formula  space group  theory  electron band mass [m_0]
Na3Y2(BO3)3  No. 38  DFT-r2SCAN  0.57
CaBi2O5  P21/c  DFT-r2SCAN  2.50
CsH3P2O6  No. 2  DFT-r2SCAN  1.60
Tl2Ag2NpSe4  C2/m  r2SCAN+rVV10  3.60